Simulation summary

ScTaMo4 [C2/m] by r2SCAN meta-GGA -> mean distance from the Ta site to its 8 nearest neighbours 2.840 Å